## calcium chromium fluoride (CaCrF5) in C2/m, Ni_Cr (site 1 of 2), 1/4 substitution
TASK results
remark: doubtful: the k-points may have missed a band edge, or a crossing of bands
calculated E_LUMO − E_HOMO: 0.050 eV

## LaScNi2Sn2 in P-3m1, As substituting for Sn, 25% As
optB88-vdW results
N(E) within ~0.4 eV of EF: 0.639 states/eV per atom

## yttrium boride (YB4) in P4/mbm, vanadium at the yttrium position, 1/8 substitution
HSE06 hybrid DFT results
substitution energy: 3.45 eV

## TiW in Cmme, (010) surface, 6.8 Å film
DFT (PBEsol) results
E_surf: 2.72 J/m2

## ruthenium boride (Ru2B3) in P63/mmc, Pd_Ru, with 25% palladium
vdW-DF3-opt2 results
N(E) within ~0.4 eV of EF: 0.310 states/eV per atom

## ordered Ga0.25Al0.75Sb in Cc, Cd_Al (site 1 of 3), 1/12 substitution
DFT (PBEsol) results
calculated largest energy gap near the Fermi level: 0.752 eV
calculated E_LUMO − E_HOMO: 0.000 eV

## Sr2ZnP2 in Ibam
r2SCAN meta-GGA results
electron effective mass: 0.61 m_0

## CuSO4 in P-42c
r2SCAN meta-GGA results
magnetic moment per atom: 0.17 μB per atom

## MnCo4In intermetallic in F-43m
DFT-LDA results
N(E) within ~0.4 eV of EF: 1.141 states/eV per atom
spin polarization around the Fermi energy: -60.94 %
largest local magnetic moment (spin contribution): 3.717 μ_B

## Ge5Si in P2/m, C_Si, 1/8 substitution
HSE06 hybrid DFT results
calculated largest energy gap near the Fermi level: 0.758 eV
calculated E_LUMO − E_HOMO: 0.758 eV

## Pd7Ni5 intermetallic in C2/m, (100)-oriented surface, film 16.3 angstroms in thickness
DFT (PBEsol) results
N(E) within ~0.2 eV of EF: 1.578 states/eV per atom
spin polarization around the Fermi energy: -69.52 %
largest local magnetic moment (spin contribution): 0.889 μ_B

## Ti2Ta2NbRu5 in P4/mmm, (110) surface, 8.6 Å film
HSE06 hybrid DFT results
N(E) within ~0.2 eV of EF: 0.462 states/eV per atom